{"compound": "diamond cubic silicon", "system": "interstitial tungsten atom, charge +1, spin 1/2, about C3v symmetry, nucleus: Si with 4 Si at 2.35 to 2.37 Å, 5.93 Å from the atom with the most spin, mean of 3 alike", "method": "hybrid DFT (HSE06)", "remark": "sensitive to the k-mesh; the isotropic part lacks core polarization", "principal ²⁹Si hyperfine value (smallest in size) [MHz]": -6.22, "principal ²⁹Si hyperfine value (middle in size) [MHz]": -6.25, "principal ²⁹Si hyperfine value (largest in size) [MHz]": -9.18}